According to HSE06, a substitutional chromium impurity (Cr_{Ge}) in Ge (germanium) (at the measured lattice, charge -1, spin 3/2, about C3v symmetry, nucleus: Ge with 3 Ge at 2.43 Å and 1 Cr at 2.45 Å, 2.45 Å from the atom with the most spin) (remark: may be spin-contaminated; sensitive to the k-mesh; the isotropic part lacks core polarization) has an a_iso(⁷³Ge) of 12.8 MHz and a b(⁷³Ge) (hyperfine tensor with A∥ = a + 2b) of 0.64 MHz.